Calculated properties

According to HSE, hafnium-site tungsten adjacent to hafnium-site calcium in baddeleyite-type HfO₂ (charge -1, spin 1/2, about C1 symmetry, nucleus: O with 1 W at 1.90 Å, 1 Hf at 2.07 Å and 1 Ca at 2.38 Å, 1.9 Å from the atom with the most spin) has a smallest-magnitude principal value of the ¹⁷O hyperfine tensor of 8.68 MHz, an intermediate-magnitude principal value of the ¹⁷O hyperfine tensor of 11.7 MHz, an oxygen-17 hyperfine interaction tensor eigenvalue farthest from zero of -18.6 MHz and a core correction A1c to the ¹⁷O Fermi-contact hyperfine coupling of 5.10 MHz. According to optB88-vdW on rev-vdW-DF2 geometries, an ordered monolayer of the alcohol C18H38O (R-OH → RO* + H*, R = octadecyl, H* on a surface anion) on clean β-Ga₂O₃(010) slab (remark: not checked against measurements; the uncoated surface has a lower, rebuilt form; a small difference, which magnifies errors) has a reaction energy per additional molecule as coverage goes from 2.91 to 4.37 nm⁻² (negative if favourable) of -3.6 eV. According to PBEsol ΔSCF on r2SCAN+rVV10 geometries, a surface Ta atom (bonded to 10 Ta, and to N of the adsorbate; 0.1 Å above the adsorbate-free surface's top heavy atom; one of 2 alike) beside the adsorbed product of the step N2H4 → NHNH2* + H* (N2H4 dissociates at a bond to H) on bare Ta(110) surface (at a coverage of 0.81/nm²) (remark: the product may have lower forms) has a Ta 4f7/2 BE (vs. EF, one-point calibration to experiment) of 21.98 eV and a Ta 4f7/2 core-level shift with respect to the substrate line of 0.42 eV. According to r2SCAN on HSE06 geometries, aluminum-site osmium in α-Al₂O₃ (charge -2, spin 1/2, about C1 symmetry, nucleus: Al with 6 O at 1.74 to 2.05 Å, 3.53 Å from the atom with the most spin) (remark: this charge is never the stable one; the isotropic part lacks core polarization) has a ²⁷Al isotropic hyperfine coupling constant of 9.08 MHz and a ²⁷Al dipolar hyperfine coupling b (A∥ = a_iso + 2b) of 0.83 MHz. At the r²SCAN level, an interstitial chromium atom adjacent to gold at a substitutional site in Si (net spin moment: 3 μB for charge 0, 4 μB for charge -1) (remark: one charge would lose its carrier to a band; the carrier changes its orbital on the way; from an extrapolated curve; such barriers missed their lab check, and real ones can be far lower) shows a classical hole trapping barrier from configuration-coordinate potential energy curves, defect charge -1 before capture of 1.40 eV. At the HISS level, an interstitial copper atom adjacent to oxygen-site carbon in quartz (SiO₂) (P3₂21, no. 154) (net spin moment: 1 μB for charge +2, 2 μB for charge +1) (remark: may be a broken-symmetry spin state; the spin is unsure; one vibration describes it poorly; such values missed their lab check) shows a HR factor, q = +2, starting at the q = +1 geometry of 58, an effective phonon frequency ħΩ for charge state +2 in the +2/+1 configuration coordinate diagram of 16 meV, a HR factor, q = +1, starting at the q = +2 geometry of 71, an effective phonon frequency ħΩ for charge state +1 in the +2/+1 configuration coordinate diagram of 12 meV and a 0 K emission peak width (FWHM) for capture of a CBM electron by the +2 charge state of 0.53 eV. At the HISS level, an interstitial fluorine atom adjacent to zinc-site lithium in InGaZnO₄ (P2/m, no. 10) (ordered cation arrangement, net magnetization 1 μB (q = -1), 0 μB (q = -2)) (remark: the pair isn't bound at some charges; such values missed their lab check) shows a classical (Franck-Condon) emission energy for radiative electron capture at charge -1 of 0.36 eV, a vertical defect-to-conduction-band transition energy, initial charge -2 of 3.38 eV, a vertical photoluminescence energy for hole capture at charge -2 of 0.67 eV and a vertical optical ionization energy, hole to the valence band, initial charge state -1 of 3.69 eV. According to G0W0@ωB97X-D3(BJ)//ωB97X-D3(BJ), gaseous GaMe2(nBu) (name: butyldimethylgallium) has an ionization energy of occupied level 1, counted from the highest, degenerate levels grouped of 9.2 eV. At the r2SCAN+rVV10 on rev-vdW-DF2 geometries level, an ordered monolayer of the amine C12H27N (R-NH2 → RNH2*, R = dodecyl) on clean GaN(10-10) surface (2-molecule cell, 4.06 molecules/nm²) (remark: this kind of calculation missed its lab check; such changes were mostly too negative; protons moved, so the layer isn't quite the equation's product) shows a work function shift ΔΦ on coating (vacuum-level step, excluding band bending) of -1.80 eV. According to harmonic transition-state theory on RPBE//rev-vdW-DF2, cleavage of SiH₂I₂* into SiHI₂* + H* on a NbSi₂(10-12) slab terminated by Si and pre-covered by 3.9 N(CH₃)₂ per nm² (supercell area of 1.53 nm²) (remark: the surface itself rearranges; the layer rearranges into a higher form than its reference, and a lower one may exist; any barrier to entering the layer is left out; only an estimate, as no saddle converged) has a log10 of the probability of reaction per impinging gas molecule at 300 °C, provided the layer does not block it of -25.1. According to r2SCAN on HSE06 geometries, an oxygen-site vacancy adjacent to titanium-site gallium in rutile TiO₂ (P4₂/mnm, no. 136) (charge 0, spin 1/2, about C1 symmetry, nucleus: O with 3 Ti at 1.85 to 2.02 Å, 2.02 Å from the atom with the most spin) (remark: the defect's images may have set the spin's place; in a test radical the isotropic part was over 25% off the all-electron value) has a ¹⁷O hyperfine coupling (Axx + Ayy + Azz)/3 of 4.10 MHz and a ¹⁷O dipolar hyperfine coupling T (A∥ = a_iso + 2T) of -2.22 MHz. According to RPBE//rev-vdW-DF2, (CH₃)₂NNH₂ adsorbed on Ru(0001) precovered with 3.1 Me-amd per nm² (1.59 nm² cell, Me-amd: N,N'-dimethylacetamidinate) (remark: the same calculation in rev-vdW-DF2 missed its lab check on clean surfaces) has an adsorbate binding energy (negative = attractive) of 1.66 eV. According to r²SCAN, Ti substituting for W at the coincidence interface of tetragonal WSi2(110) with Ti-terminated TiN(111) (most open W site substituted (one solute per 0.71 nm²), 4:9 commensurate cells, misorientation 0.2°, TiN strains 1.2% and 0.4%) (remark: not checked against measurements; an idealized interface, with no sites tried inside the TiN) has an energy of the segregated solute minus that of the solute on a substitutional site in bulk WSi₂ of -0.11 eV. At the DD-PBE0 on HSE06 geometries level, zinc-site palladium in ZnO (charge +2, spin 1, about C3v symmetry, nucleus: O with 1 Pd at 2.01 Å and 3 Zn at 2.05 Å, 2.01 Å from the atom with the most spin) shows a ¹⁷O hyperfine coupling (Axx + Ayy + Azz)/3 of -2.30 MHz, a ¹⁷O dipolar hyperfine coupling T (A∥ = a_iso + 2T) of 2.41 MHz, an electric quadrupole interaction constant eQV_zz/h of O-17 of -5.76 MHz and an integrated spin magnetization in the atom's Voronoi volume of 0.002 electrons. At the HSE level, aluminum-site iridium in AlN (charge +1, spin 1/2, about C1 symmetry, nucleus: Al with 4 N at 1.88 to 1.89 Å, 3.23 Å from the atom with the most spin) shows a ²⁷Al quadrupolar coupling constant of 2.80 MHz, an EFG asymmetry (Vxx − Vyy)/Vzz of 0.66, an integrated spin magnetization in the atom's Voronoi volume of 0.013 electrons, a s-orbital spin population in the atom's PAW sphere of 0.002 electrons, a PAW-sphere p spin population of the atom of 0.004 electrons and an atomic d spin population ρd (PAW sphere) of 0.003 electrons. At the DFT-LDA level, rock-salt-structured SrO with Sr-site Mg substitution (4 in 16 f.u.) (single quasirandom supercell, lattice fixed at its zero-stress parameters, P1 symmetry, a ≤ b ≤ c in pseudocubic notation, single-domain state at 0 K) (remark: the same calculation in r2SCAN+rVV10 missed its lab check) shows an avg. static dielectric constant κ of 22.8, a static κ along the a axis of 28.0, a static permittivity in the b direction of 18.9 and a zero-frequency relative permittivity for E ∥ c of 21.7. According to r2SCAN molecular dynamics, one impact of a neutral 25 eV Ar atom on bare monoclinic ZrO2(-111) (incident along the normal, on a line that passes 0.79 Å from O 1.2 Å below the top and 1.61 Å from Zr 1.2 Å below the top, slab at 0 K, depths below the host's highest atom, negative above it) (remark: one trajectory, not a mean) has an Ek(slab) after 34.8 fs of 8.46 eV, an Ek(slab) after 51.6 fs of 9.29 eV, an Ek(slab) after 115.3 fs of 7.66 eV, an Ek(slab) after 152.6 fs of 9.55 eV, an Ek(slab) after 188.5 fs of 9.87 eV and an Ek(slab) after 225.1 fs of 9.93 eV. According to HISS, a Si vacancy near the interface of HfO2 on Si(001) (1.7 Å into the Si from interface 1, the upper (001) face of Si against HfO2, at a site bonded to 4 Si) (remark: one site in one model; the defect moves or rebonds away from this site; includes a wider rearrangement of the stack; not converged with the cell's size; the same calculation in HSE06 missed its lab check) has a Hubbard U of the defect level, U_eff, with q = +1 as the middle charge state of 0.17 eV and a Hubbard U of the defect level, U_eff, with q = 0 as the middle charge state of 1.60 eV. At the HSE level, interstitial oxygen near the interface between HfSiO₄ and Si(001) (0.5 Å into the Si from interface 2 (lower Si(001) face against HfSiO₄), q=+2 bonding 3 Si, q=-2 bonding 2 Si) (remark: one site in one model; one charge is only metastable; not converged with the cell's size; its depth differs with its charge; this method missed its lab check) shows an ε(+2/0) − E_VBM, Si of -1.12 eV, an EC − Et (+2/0, Si) of 2.24 eV, an Et − Ev (+2/0), a-HfSiO₄ of 2.22 eV, a thermodynamic transition level (+2/0), energy below the conduction band minimum of amorphous HfSiO₄ of 3.68 eV, an ε(+1/0) − E_VBM, Si of -2.46 eV and an EC − Et (+1/0, Si) of 3.59 eV. According to BEEF-vdW on rev-vdW-DF2 geometries, an ordered monolayer of the phosphonic acid C8H19O3P (R-PO(OH)2 → RPO3H* + ½ H2, R = octyl) on clean nickel (111) surface (1-molecule cell, 4.81 molecules/nm²) (remark: not checked against measurements) has a ΔE_rxn per molecule (vs uncoated surface + gas, negative if favourable) of -1.59 eV and a WF of the uncoated surface of 5.28 eV. According to r2SCAN+rVV10, a surface Si atom (bonded to 3 N, and to O of the adsorbate; 0.3 Å above the adsorbate-free surface's top heavy atom) beside intact adsorbed EtOH on beta-Si₃N₄ (10-10) (clean surface) (at a coverage of 0.76/nm²) (remark: a bond of the surface opens) has a smallest bonded Si–N distance of 1.66 Å, a longest Si-N bond distance of 1.68 Å and a Si(surface)-O(adsorbate) bond distance of 1.80 Å. According to r2SCAN on HSE06 geometries, Al on Zr's site next to a vacancy of O in HfZrO4 (Pc) (polar orthorhombic phase, Hf and Zr in alternate (001) planes, charge 0, spin 1/2, on the O site with 2 Hf and 2 Zr at a mean 2.19 Å, about C1 symmetry) has a combined contribution of all aluminum atoms to the net spin magnetisation of 0.00 electrons, a combined contribution of all hafnium atoms to the net spin magnetisation of 0.32 electrons, a combined contribution of all oxygen atoms to the net spin magnetisation of 0.31 electrons and a combined contribution of all zirconium atoms to the net spin magnetisation of 0.37 electrons. At the RPBE level, Co segregated to the coincidence interface between Mo(110) and Ru(0001) (one impurity atom per 1.05 nm², near-coincidence match of 15:16 surface cells, in-plane rotation 24.7°, misfit accommodated by straining the ruthenium 3% and 0.9%) (remark: the same calculation in r2SCAN missed its lab check; an idealized interface, with no sites tried inside the Ru) shows a Rice-Wang ΔW_sep per solute, solute retained on the cleaved Ru surface (< 0 embrittling) of 0.61 eV. At the RPBE//rev-vdW-DF2 level, the surface reaction HCOOH_ads → HCOO_ads + H_ads on Ir(211) with 1.8 × 10¹⁴ cm⁻² of preadsorbed CH₂CHCH₂ (supercell area of 1.09 nm²) (remark: the barrier may be too low, as DFT didn't follow the whole path; any barrier to entering the layer is left out) shows an apparent activation barrier, referenced to the gas-phase reactant of -0.04 eV. According to DD-r2SCAN + one-dimensional multiphonon theory with HSE06 coupling, an interstitial hydrogen atom adjacent to a silicon-site vacancy in zincblende Si₀.₅Ge₀.₅ (ordered compound, not a random alloy, M_tot(q = -1) = 2 μB, M_tot(q = -2) = 1 μB) (remark: the spin is unsure; from an extrapolated curve; such values missed their lab check badly, and real capture can be far faster) has an electron trapping cross-section at 300 K, direct multiphonon mechanism, trap charge -1 before capture of 1.2e-16 cm². According to ωB97M-V/SMD//B3LYP-D4 with no outer waters, the aqueous conversion of [Hf(C4H4O4)(OH)2(H2O)2] (octahedral, singlet, ligand bound by 2 carboxyl O) to [Hf(C4H5O4)(OH)3(H2O)2] (octahedral, singlet, ligand bound by 1 carboxyl O, protonated at carboxyl O) (balanced by liquid water; ligand, in any protonation state: succinate) (remark: not checked against measurements) has a change in standard Gibbs free energy at 25 °C of 13.3 kJ mol⁻¹. At the LC-ωPBE-D3(BJ)/SMD//B3LYP-D4 with no outer waters level, the aqueous equilibrium [Au(SO4)(H2O)]⁻ + SO4²⁻ ⇌ [Au(SO4)2]³⁻ + H2O (ligand, in any protonation state: sulfate) (remark: the same calculation in ωB97M-V/SMD missed its lab check; the method's mean absolute error on like measurements is 10.4 log units) shows a lg K for complex formation at 25 °C of 5.6. According to RPBE on r2SCAN geometries, bismuth diffusing by the vacancy mechanism in NiAl (Pm-3m, no. 221) (occupying the Al lattice site, associated with a missing Al atom) (remark: the same calculation in r2SCAN missed its lab check; an upper bound) has an activation energy of diffusion at a fixed vacancy concentration of 1.28 eV. At the r²SCAN level, substitutional In on an Hf site near the amorphous HfO₂/amorphous In₂O₃ interface (d = 1.3 Å from interface 1 into a-HfO₂, local coordination 6 × O) (remark: one site in one model; involves a charge at which the stack's own anions bond to each other; not converged with the cell's size; the same calculation in HSE06 missed its lab check) shows a Hubbard U of the defect level, U_eff, with q = 0 as the middle charge state of -0.58 eV. According to PBEsol ΔSCF on HSE06 geometries, an N atom (bonded to 4 Ga at 1.94 to 1.98 Å; 5.1 Å from the defect's centre; 1.6 Å into the GaN from the interface at the Ga face (0001) of GaN) at an N vacancy (charge +1; 3.5 Å into the Al0.25Ga0.75N from the interface at the Ga face (0001) of GaN) in a stack of pseudomorphic Al0.25Ga0.75N on GaN(0001) (remark: atoms' shifts narrowly missed their lab check; one small model of the interface; the alloy is an ordered stand-in) has a N 1s core-level shift relative to the same atom in the defect-free structure of 0.32 eV, a N 1s binding-energy shift excluding final-state screening, vs. the same atom with no defect of 0.36 eV and a final-state contribution to the N 1s core-level shift relative to the same atom without the defect of -0.04 eV. At the B3LYP-D4/C-PCM level, the second transition state in the aqueous cleavage of the Al-O bond of Al(OH)₂(H₂O)-OSi(OH)₃ (a cluster model of Al silicate) by HF (3 further explicit waters, etchant at 1 mol/L, a path on which the metal first binds the new group; at this point: H transfer) shows a magnitude of the imaginary wavenumber of 588 cm-1. According to HSE, silicon-site vanadium adjacent to silicon-site aluminum in 4H-SiC (lowest-energy configuration for each charge state) (remark: not checked against measurements) has a minimum principal component of the elastic dipole tensor for q = 0 (positive = expansive) of 4.4 eV, an intermediate eigenvalue of the elastic dipole tensor in charge state 0 (positive for lattice expansion) of 9.0 eV and a highest principal component of the elastic dipole tensor, P_max (charge state 0, positive for expansion of the host) of 9.6 eV.